DFT results

Q: What does TPSS give for KLiO (P4/nmm) (remark: doubtful)?
A: The hole effective mass (harmonic mean over directions) is 2.065 m₀.